manganese indium chloride (MnInCl6) (space group C2, monoclinic) by r2SCAN+U+rVV10 -> band centre from the valence band top (filled shells, Cl 3p) -2.30 eV
Co3(N2H4)2(N3)6 (space group P2_1/c, monoclinic) by r2SCAN -> magnetisation 0.29 T
intermetallic CaCo4In6 (space group I-42m, tetragonal) by r2SCAN -> density 7.34 g/cm³
strontium platinum zinc arsenide (Sr2Pt4ZnAs3) (space group P-4m2, tetragonal) by r2SCAN -> formation energy -0.8 eV/atom